Computed values

- K3Ru2O6 [R3]: r²SCAN magnetic moment 0.0 μ_B/atom
- Fe3Co [#65]: r²SCAN magnetic moment 2.4 μ_B/atom; vs measured: Fe3Co (phase not stated): saturation moment per atom = 2.5 μB (approximate peak value of Fe-Co alloys near this composition)
- Ba2MnRuO6 [#139]: r2SCAN+U magnetic moment 0.0 μ_B/atom
- Ba6RhAg [#148]: r²SCAN magnetic moment 0.1 μ_B/atom
- Cs2MnRhS4 [#15]: r2SCAN+rVV10 magnetic moment 0.0 μ_B/atom
- La3NiSiS7 [#1]: r²SCAN magnetic moment 0.0 μ_B/atom
- CrRh2Pd [P4/mmm]: r²SCAN magnetic moment 0.0 μ_B/atom
- CaOsBr6 [#12]: r2SCAN+rVV10 magnetic moment 0.0 μ_B/atom
- SrCrF6 [#225]: r2SCAN+U magnetic moment 0.2 μ_B/atom
- Cd3V4(PO4)6 [#2]: r2SCAN+U magnetic moment 0.0 μ_B/atom
- Zr2FeGa3 [#194]: r²SCAN magnetic moment 0.0 μ_B/atom
- Sr4Fe3IrO12 [P4/m]: r2SCAN+U magnetic moment 0.3 μ_B/atom